First-principles data

At the DFT (r2SCAN) level, V2W3Sn (Cmmm) shows a near-Fermi-level density of states (DOS, window half-width ≈ 0.2 eV) of 0.594 states/eV per atom.
According to hybrid DFT (HSE06), Al1 Si1 Ta1 (No. 151) has a near-Fermi-level density of states (DOS, window half-width ≈ 0.2 eV) of 0.311 states/eV per atom, a Voigt–Reuss–Hill shear modulus of 110.3 GPa, a Young's modulus (Voigt–Reuss–Hill average) of 271.8 GPa, a C11 of 326.0 GPa, a C12 of 67.54 GPa and a C13 of 81.70 GPa.
According to rev-vdW-DF2, Ge3 S1 Se4 Te1 (No. 156) (using the Pt3TeSSe4 cell parameters) has a near-Fermi-level density of states (DOS, window half-width ≈ 0.2 eV) of 0.501 states/eV per atom.
According to hybrid DFT (HSE06), ReVS2Se2 (P-6m2) has a near-Fermi-level density of states (DOS, window half-width ≈ 0.2 eV) of 0.283 states/eV per atom, a spin polarisation in the vicinity of the Fermi level of 99.54 % and a highest spin moment of any atom of 1.391 Bohr magnetons.